Computed values

PBEsol predicts that the (1 0 0) surface plane of FeCo5Ni2 [I4/mmm, #139] (5.2 Å thick film) has a N(E) within ~0.2 eV of EF of 1.419 states/eV per atom, a degree of spin polarisation around EF of -75.54 % and a maximum atom-resolved spin moment of 2.900 Bohr magnetons. PBEsol gives the (1 0 0) surface plane of BaSr2RhO5 [Immm, #71] (5.7 Å thick film) a N(E) within ~0.2 eV of EF of 0.582 states/eV per atom, a degree of spin polarisation around EF of -70.66 % and a maximum atom-resolved spin moment of 1.155 Bohr magnetons. r2SCAN predicts that the (101) surface of Co2Ni3 [I4/mmm] (9.7 Å film) has a N(E) within ~0.2 eV of EF of 0.840 states/eV per atom, a degree of spin polarisation around EF of -63.96 % and a maximum atom-resolved spin moment of 2.095 Bohr magnetons. PBEsol predicts that a (100)-oriented film of IrCuZnGa (ca. 10 Å thick, outermost copper exchanged for lithium) (remark: doubtful) has a N(E) within ~0.2 eV of EF of 0.372 states/eV per atom. SCAN+rVV10 predicts that the (1 1 0) surface plane of CoNiCuAl [F-43m, #216] (7.9 Å thick film) has a N(E) within ~0.2 eV of EF of 0.465 states/eV per atom, a degree of spin polarisation around EF of -8.98 % and a maximum atom-resolved spin moment of 1.631 Bohr magnetons. PBEsol gives the (1 0 0) surface plane of Y8Ti [I4/mmm, #139] (10.4 Å thick film) a N(E) within ~0.2 eV of EF of 1.749 states/eV per atom. optB88-vdW predicts that V4N2PAs [P-6m2] has a N(E) within ~0.2 eV of EF of 0.698 states/eV per atom. TM gives the (10-11) surface plane of Ta3C2 [R-3c, #167] (9.0 Å thick film) a N(E) within ~0.2 eV of EF of 0.553 states/eV per atom.